DFT results

cubic BeTe (space group No. 216), uniaxially strained by +2.4% along [110], zero transverse strain / LDA / me* 0.35 m_0
Pb3SnSeTe3 (space group R3m) / HSE / calculated minimum direct band gap 0.707 eV
trigonal LaYAl2O6 (space group No. 164) / r²SCAN / me* 0.41 m_0
rhombohedral MgAl2O4 (space group No. 160), uniaxial [11-20] strain of -3.6% / GGA-PBEsol (remark: doubtful) / mh* (harmonic average over directions) 1.733 m_0
orthorhombic ZnSnP14 (space group No. 62), uniaxially strained by +3% along [010], zero transverse strain / WC / strain-induced change in total energy 8.944 meV atom⁻¹ / uniaxial stress (+ tensile, − compressive) 4.735 GPa
orthorhombic Cu4AlGa (space group No. 47) / GGA-PBEsol / near-Fermi-level density of states (DOS, window half-width ≈ 0.4 eV) 0.242 states/eV per atom / ω_max(Γ) of the simulation cell 310.2 cm⁻¹
cinnabar-type HgSe (space group No. 154), P = 1 GPa / rev-vdW-DF2 / me* 1.47 m_0 [experiment: HgSe (F-43m) at ambient pressure: electron mass = 0.03 m_e (density-of-states)]
hexagonal In2TeSe (space group No. 187) / r²SCAN+D3(BJ) / formation enthalpy -0.54 eV/atom
cubic SrCd5 (space group No. 216) / LDA / lowest zone-center optical phonon frequency (negative if imaginary) 56.54 cm⁻¹
Co2VSi2 (space group I4/mmm), on the lattice of Co2ZrSi2 / r²SCAN / magnetic moment 0.58 Bohr magnetons per atom
tetragonal PbZn4SSe4 (space group No. 119) / r²SCAN / me* 0.60 m_0
trigonal Ti2Si2CrC5 (space group No. 156) / GGA-PBEsol / calculated bandgap energy 0.00 eV